Simulation summary

Task: estimate the LDA+SOC result for an Au-for-Zn substitution in hexagonal Nb<sub>4</sub>ZnC<sub>2</sub>P (P-6m2, #187) (1 out of 4).
Answer: density of states within about 0.4 eV of the Fermi level 0.338 states/eV per atom

Q: What does r2SCAN give for Ga substituting for Sn (site 2 of 2) in CuSn2Sb3 (Cc) (1 in 12)?
A: The density of states within about 0.4 eV of the Fermi level is 0.172 states/eV per atom.

Task: estimate the PBEsol result for CoCu (R-3m) (remark: without LO-TO splitting).
Answer: highest zone-center phonon frequency 312 cm⁻¹

Q: What does r2SCAN give for a neutral Al-on-V antisite (next to 6 Al, 4 Cr and 4 V) in V3Cr2Al2 (R-3m) (28-atom cell, from the pure elements) (remark: doubtful: it includes the strain energy of another functional's geometry)?
A: The formation energy is -0.1 eV.

Task: estimate the r2SCAN+SOC result for orthorhombic Mg<sub>3</sub>Ga<sub>2</sub>Al (010) (Ibam, #72) (slab thickness = 14.2 Å) (remark: doubtful: it includes the strain energy of another functional's geometry).
Answer: surface energy 0.7 J/m²

Task: estimate the PBEsol result for monoclinic Na<sub>2</sub>Li<sub>2</sub>HfO<sub>4</sub> (001) (C2/m, #12) (slab thickness = 12.2 Å).
Answer: surface energy 0.5 J/m²

Q: What does PBEsol give for monoclinic Ta<sub>3</sub>MoIr<sub>8</sub>Co<sub>4</sub> (Cm, #8)?
A: The density of states within about 0.4 eV of the Fermi level is 0.630 states/eV per atom and the energy of mixing from TaIr2Co and MoIr2Co in the Ama2 structure is -6.225 meV/atom.

Q: What does LDA give for the (010) surface of InGa3AlP5 (Cm) (3.9 Å film)?
A: The ionization potential is 5.8 eV.

Task: estimate the r2SCAN result for a neutral Al vacancy in orthorhombic Y<sub>4</sub>Au<sub>3</sub>Al (Pmm2, #25) (32-atom host supercell).
Answer: density of states within about 0.4 eV of the Fermi level 0.769 states/eV per atom

Task: estimate the r2SCAN result for a Ga-for-Si substitution (site 2 of 2) in tetragonal ordered Sn<sub>0.25</sub>Si<sub>0.25</sub>Ge<sub>0.5</sub> (P-4m2, #115) (1 out of 6).
Answer: substitution energy -0.1 eV

Q: What does MS0 give for tetragonal LaRhGeO (P4/nmm, #129) (remark: doubtful: it includes the strain energy of another functional's geometry)?
A: The formation energy is -2.1 eV per atom.

Q: What does vdW-DF2 give for a Ca-for-La substitution in cubic SrLaAuIn (F-43m, #216) (1 out of 8) (remark: doubtful: it includes the strain energy of another functional's geometry)?
A: The substitution energy is 0.1 eV.

Task: estimate the PBEsol result for a slab model of the (001) surface of Ba<sub>4</sub>InO (thickness t ≈ 9 Å (ordered-cell indices), Pb substitution at the outermost Ba sites).
Answer: mean distance to the nearest neighbour 2.630 Å, height between the outermost atoms 7.373 Å and distance from a replaced site to the nearest atom of the rest of the film 3.056 Å

Q: What does r2SCAN give for a neutral Au vacancy in tetragonal ordered Mg<sub>1.5</sub>Zn<sub>0.5</sub>Au (P4/mmm, #123) (24-atom supercell, referenced to the pure elements)?
A: The formation energy is 1.3 eV.

Task: estimate the r2SCAN result for hexagonal BaZn (10-10) (P6<sub>3</sub>/mmc, #194) (slab thickness = 12.0 Å).
Answer: mean distance to the nearest neighbour 2.986 Å, distance between the film's outermost nuclei 10.52 Å and shortest distance between two atoms 2.565 Å

Task: estimate the optB88-vdW result for a nanosheet of monoclinic TlNbOBr<sub>4</sub> (C2, #5) (1 layer thick).
Answer: calculated smallest direct gap 1.535 eV

Q: What does LDA give for Li substituting for Zn in TiZnIn2 (P4/mmm) (1 in 8) (remark: doubtful: it includes the strain energy of another functional's geometry)?
A: The substitution energy is -0.6 eV.

Task: estimate the PET-OMat-S (machine-learned potential) result for a neutral Bi vacancy in tetragonal USbBi (P4/nmm, #129) (24-atom supercell, referenced to the pure elements).
Answer: formation energy 0.9 eV

Task: estimate the PBEsol result for tetragonal Mg<sub>2</sub>HfZn<sub>3</sub> (P4/mmm, #123).
Answer: density of states within about 0.2 eV of the Fermi level 0.380 states/eV per atom, shear modulus (Hill average) 44.68 GPa, Young's modulus (Hill average) 111.3 GPa, elastic constant C11 111.2 GPa, elastic constant C12 59.60 GPa and elastic constant C13 55.43 GPa

Task: estimate the rVV10 result for a sheet of CuC4N2H4Cl2 (C2/m) (3 layers).
Answer: net magnetic moment 0.1 μB per atom

Q: What does r2SCAN give for a neutral O vacancy (site 3 of 3) in monoclinic EuMoO<sub>4</sub>Cl (C2/m, #12) (28-atom supercell, referenced to the pure elements)?
A: The formation energy is 2.0 eV.

Task: estimate the r2SCAN+rVV10 result for Sc3SnO (P4/mbm).
Answer: volume 17 Å³ per atom

Q: What does PBEsol give for Co substituting for In in In6Ga2PtO8 (Fm-3m) (1 in 12)?
A: The calculated gap between filled and empty levels is 0.000 eV.

Q: What does r2SCAN+rVV10 give for MnAuAg (I4mm)?
A: The net magnetic moment is 1.4 μB per atom.

Task: estimate the HSE06 result for the (11-20) surface of Pd2CuIn (P3m1) (5.8 Å film) (remark: doubtful: it includes the strain energy of another functional's geometry).
Answer: surface energy 0.9 J/m²

Q: What does vdW-DF-cx give for a neutral Cu vacancy in Ti6MoCu (I4/mmm) (32-atom cell)?
A: The density of states within about 0.4 eV of the Fermi level is 1.291 states/eV per atom.

Q: What does r2SCAN-L give for a Sn-for-Nb substitution (12-fold site) in tetragonal Nb<sub>5</sub>Te<sub>4</sub> (I4/m, #87) (1 out of 15) (remark: doubtful: it includes the strain energy of another functional's geometry)?
A: The substitution energy is 1.0 eV.

Task: estimate the r2SCAN result for the (100) surface of PbSnS2 (Pmmn) (4.1 Å film).
Answer: electron affinity 3.2 eV

Q: What does LDA give for a Pb-for-In substitution (site 2 of 4) in trigonal In<sub>4</sub>Au<sub>3</sub>SnBi (P3m1, #156) (1 out of 16) (remark: doubtful: it includes the strain energy of another functional's geometry)?
A: The substitution energy is 0.3 eV.

Task: estimate the optB88-vdW result for Li substituting for Zn in ZnO (P3m1) (1 in 18).
Answer: calculated widest gap near the Fermi level 1.265 eV and calculated gap between filled and empty levels 0.000 eV
In experiments on undoped ZnO (phase not stated), the band gap is 3.37 eV (direct, bulk, approximate).

Task: estimate the MACE-MPA-0 (machine-learned potential) result for a Br-for-O substitution in scheelite HfGeO<sub>4</sub> (1 out of 16).
Answer: substitution energy 5.5 eV

Q: What does r2SCAN give for the (100) surface of Fe8Al2Si (C2/m) (10.0 Å film)?
A: The density of states within about 0.2 eV of the Fermi level is 0.654 states/eV per atom, the spin polarisation near the Fermi level is -48.65 % and the largest spin moment on one atom is 2.893 μB.